Simulation summary

* Y4PdAg2Ga [R-3m]: PET-OMAD-S (machine-learned potential) (remark: without LO-TO splitting) highest optical phonon frequency at Γ 161 cm^-1
* AgAl5 [P-3m1]: EAM (force field) (remark: without LO-TO splitting) highest optical phonon frequency at Γ 298 cm^-1
* Mo6Cr7 [R-3m]: r²SCAN (remark: without LO-TO splitting) highest optical phonon frequency at Γ 392 cm^-1
* La7Bi3N2 [Cmmm]: PET-MAD-S 1.6 (machine-learned potential) (remark: without LO-TO splitting) highest optical phonon frequency at Γ 323 cm^-1